Calculations on Pbcn-HfO2 containing 3.12 at.% V (cation basis) and 1.56 at.% N (anion basis) (zero stress, one Hf31VO63N special quasirandom structure (SQS)) with r2SCAN+rVV10 yield a cell volume normalized per cation site of 36.20 Å^3. Calculations on HfO2, tetragonal, S.G. P42/nmc, 6.25% of cation sites occupied by Sn (film constrained in plane to the (111) net of the polar phase, biaxially strained by 0%, own lowest-energy orientation, alloy modeled by one Hf30Sn2O64 SQS) with r2SCAN+rVV10 (remark: the tetragonal cell is distorted, and is tetragonal only on average) yield a cell volume normalized per cation site of 33.37 Å^3 and an average in-plane normal stress, (σ1 + σ2)/2, tension positive of 0.7 GPa. With r2SCAN+rVV10, we obtain for Ge-doped polar orthorhombic Hf0.5Zr0.5O2 (Pca2₁) with Ge on 6.25% of cation sites ((001) film, -1% biaxial strain, Hf15Zr15Ge2O64 SQS cell, homogeneous polarization switching via the tetragonal phase) a volume per cation site at the transition state of 33.05 Å^3 and a theoretical energy band gap (at the transition state) of 4.57 eV. Calculations on layered hexagonal AlN doped with 16.7 cat% In, held flat (Al40In8N48 SQS supercell, one configuration, coherent with wurtzite (0001) at -2% biaxial strain) with r2SCAN+rVV10 yield a cell volume normalized per cation site of 20.58 Å^3, a c-to-a ratio of 1.582 and an average in-plane normal stress, (σ1 + σ2)/2, tension positive of -39.8 GPa. Calculations on h-BN-like bulk AlN (layers kept flat) with 25 cat.% Sc filling consecutive basal planes one at a time (no applied stress or strain, modeled with an Al36Sc12N48 cell) with r2SCAN+rVV10 yield a cell volume normalized per cation site of 21.34 Å^3 and a c-to-a ratio of 1.220. With r2SCAN+rVV10, we obtain for wurtzite-structure GaN with 4.17% of its cation sites occupied by La (zero pressure, single Ga46La2N48 SQS realization, lowest switching path found with all atoms free to move independently, 48 f.u.) a volume per cation site at the transition state of 23.86 Å^3, a c/a ratio at the transition state of 1.649 and a theoretical energy band gap (at the transition state) of 2.02 eV. With r2SCAN+rVV10, we obtain for wurtzite-structure Al0.83Sc0.17N with 4.17% of its cation sites occupied by Y (zero pressure, single Al38Sc8Y2N48 SQS realization, lowest switching path found with all atoms free to move independently, 48 f.u.) a volume per cation site at the transition state of 22.80 Å^3, a c/a ratio at the transition state of 1.576 and a theoretical energy band gap (at the transition state) of 3.57 eV. With r2SCAN+rVV10, we obtain for polar orthorhombic (Pca21) HfO2 with uncompensated vacancies on 4.69% of the O sites (stress-free, Hf32O61 cell, uniform polarization reversal through the tetragonal structure) a volume per cation site at the transition state of 32.96 Å^3 and a theoretical energy band gap (at the transition state) of 1.45 eV. Calculations on wurtzite-structure GaN with 16.7% of its cation sites occupied by La ((0001) film, equibiaxial strain -2%, one SQS realization, cell contents Ga40La8N48) with r2SCAN+rVV10 yield a cell volume normalized per cation site of 24.69 Å^3, a c-to-a ratio of 1.666, an internal parameter u averaged over the cell of 0.3737 and an average in-plane normal stress, (σ1 + σ2)/2, tension positive of -6.7 GPa. With r2SCAN+rVV10, we obtain for wurtzite-structure Al0.83Sc0.17N with 4.17% of its cation sites occupied by La (zero stress, one Al38Sc8La2N48 SQS supercell, coherent switching path through the planar layered-hexagonal structure) a volume per cation site at the transition state of 21.59 Å^3, a c/a ratio at the transition state of 1.273 and a theoretical energy band gap (at the transition state) of 2.44 eV. With r2SCAN+rVV10, we obtain for the polar Pca2₁ phase of HfO2 with 6.25 cat.% Si and 6.25 cat.% Ce (zero stress, one Hf28Si2Ce2O64 special quasirandom structure (SQS)) a cell volume normalized per cation site of 33.63 Å^3 and a mean polar off-site displacement of the anion sublattice from fluorite of 0.233 Å. With r2SCAN+rVV10, we obtain for wurtzite-structure Al0.67Sc0.33N with 50% of its cation sites occupied by Ga (zero stress, one Ga24Sc16Al8N48 special quasirandom structure (SQS)) a cell volume normalized per cation site of 24.10 Å^3, a c-to-a ratio of 1.567 and an internal parameter u averaged over the cell of 0.3876.